Task: estimate the DFT (r2SCAN) result for Cl_i in C40 NbSi2 (No. 180) (remark: with the framework broken).
Answer: binding energy of an extra chlorine atom to the host lattice -5.55 eV

Q: What does DFT (r2SCAN) give for interstitial Cl in ZrMoN (P4/nmm) (remark: with one N atom pushed out of its site, with the framework broken)?
A: The binding energy of an extra chlorine atom to the host lattice is -2.84 eV.

Task: estimate the DFT (r2SCAN) result for Cl_i in GaPd9Sn2 (No. 107) (remark: with the framework broken).
Answer: binding energy of an extra chlorine atom to the host lattice -2.45 eV

Task: estimate the DFT (r2SCAN) result for interstitial Cl in Pb2ZrTiO6 (P4mm) (remark: with one O atom pushed out of its site, with the framework broken).
Answer: binding energy of an extra chlorine atom to the host lattice -2.61 eV

Task: estimate the DFT (r2SCAN) result for Cl_i in NbP (No. 109).
Answer: binding energy of an extra chlorine atom to the host lattice -4.48 eV, lattice volume expansion due to a single chlorine interstitial 21.5 Å3 and change in total magnetization of the cell upon insertion of one Cl atom 0.00 Bohr magnetons

Q: What does r2SCAN+U give for Cl_i in Ba5Co4MnO14 (No. 4)?
A: The binding energy of an extra chlorine atom to the host lattice is -0.84 eV, the lattice volume expansion due to a single chlorine interstitial is 17.1 Å3 and the change in total magnetization of the cell upon insertion of one Cl atom is -1 Bohr magnetons.

Task: estimate the DFT (r2SCAN) result for Cl_i in Cu3Pt5 (No. 166).
Answer: binding energy of an extra chlorine atom to the host lattice -3.01 eV, lattice volume expansion due to a single chlorine interstitial 17.3 Å3 and change in total magnetization of the cell upon insertion of one Cl atom 0.00 Bohr magnetons

Task: estimate the DFT (r2SCAN) result for Cl_i in Ga12Pt7Sr2 (No. 174) (remark: with the framework broken).
Answer: binding energy of an extra chlorine atom to the host lattice 0.07 eV

Q: What does DFT (r2SCAN) give for interstitial Cl in Zr2TiN (Immm)?
A: The binding energy of an extra chlorine atom to the host lattice is 0.67 eV, the lattice volume expansion due to a single chlorine interstitial is 12.2 Å3 and the change in total magnetization of the cell upon insertion of one Cl atom is 0.00 Bohr magnetons.

Task: estimate the DFT (r2SCAN) result for Cl_i in Nb6O21Sr7 (No. 148) (remark: with one O atom pushed out of its site, with the framework broken).
Answer: binding energy of an extra chlorine atom to the host lattice -0.39 eV

Q: What does DFT (r2SCAN) give for Cl_i in Al8NiSc2 (No. 123)?
A: The binding energy of an extra chlorine atom to the host lattice is -2.21 eV, the lattice volume expansion due to a single chlorine interstitial is 16.8 Å3 and the change in total magnetization of the cell upon insertion of one Cl atom is 0.00 Bohr magnetons.

Q: What does DFT (r2SCAN) give for Cl_i in Ag3Pt7 (No. 38) (remark: with the framework broken)?
A: The binding energy of an extra chlorine atom to the host lattice is -3.44 eV.

Task: estimate the DFT (r2SCAN) result for Cl_i in Fe5Ga (No. 65).
Answer: binding energy of an extra chlorine atom to the host lattice -3.87 eV, lattice volume expansion due to a single chlorine interstitial 24.2 Å3 and change in total magnetization of the cell upon insertion of one Cl atom 0.48 Bohr magnetons

Q: What does DFT (r2SCAN) give for Cl_i in Cu7Si (No. 225) (remark: with one Cu atom pushed out of its site, sensitive to the k-mesh, with the framework broken)?
A: The binding energy of an extra chlorine atom to the host lattice is -3.76 eV.

Q: What does DFT (r2SCAN) give for Cl_i in gamma-Nb5Si3?
A: The binding energy of an extra chlorine atom to the host lattice is 0.58 eV, the lattice volume expansion due to a single chlorine interstitial is 9.4 Å3 and the change in total magnetization of the cell upon insertion of one Cl atom is 0.00 Bohr magnetons.

Task: estimate the DFT (r2SCAN) result for Cl_i in N3OTi8 (No. 12) (remark: with the framework broken).
Answer: binding energy of an extra chlorine atom to the host lattice -0.28 eV

Task: estimate the DFT (r2SCAN) result for Cl_i in BiGe5La8 (No. 82).
Answer: binding energy of an extra chlorine atom to the host lattice 1.41 eV, lattice volume expansion due to a single chlorine interstitial 28.6 Å3 and change in total magnetization of the cell upon insertion of one Cl atom 1.6 Bohr magnetons

Task: estimate the DFT (r2SCAN) result for interstitial Cl in Ti5Si3 (P63/mcm).
Answer: binding energy of an extra chlorine atom to the host lattice 1.84 eV, lattice volume expansion due to a single chlorine interstitial 9.5 Å3 and change in total magnetization of the cell upon insertion of one Cl atom 0.00 Bohr magnetons

Task: estimate the DFT (r2SCAN) result for Cl_i in Hf3N2Sc (No. 164).
Answer: binding energy of an extra chlorine atom to the host lattice 0.74 eV, lattice volume expansion due to a single chlorine interstitial 10.6 Å3 and change in total magnetization of the cell upon insertion of one Cl atom 1.2 Bohr magnetons

Q: What does DFT (r2SCAN) give for interstitial Cl in V2C (Pbcn) (remark: with one C atom pushed out of its site, with the framework broken)?
A: The binding energy of an extra chlorine atom to the host lattice is -2.23 eV.

Task: estimate the DFT (r2SCAN) result for Cl_i in GeHf3N (No. 63) (remark: with one N atom pushed out of its site, with the framework broken).
Answer: binding energy of an extra chlorine atom to the host lattice -3.07 eV

Q: What does DFT (r2SCAN) give for Cl_i in hexagonal GePd2 (No. 189) (remark: with the framework broken)?
A: The binding energy of an extra chlorine atom to the host lattice is -2.07 eV.

Task: estimate the DFT (r2SCAN) result for Cl_i in C3Hf2Ta2 (No. 12).
Answer: binding energy of an extra chlorine atom to the host lattice -1.76 eV, lattice volume expansion due to a single chlorine interstitial 12.0 Å3 and change in total magnetization of the cell upon insertion of one Cl atom 0.00 Bohr magnetons

Task: estimate the DFT (r2SCAN) result for Cl_i in InNTi2 MAX phase (remark: with the framework broken).
Answer: binding energy of an extra chlorine atom to the host lattice -3.17 eV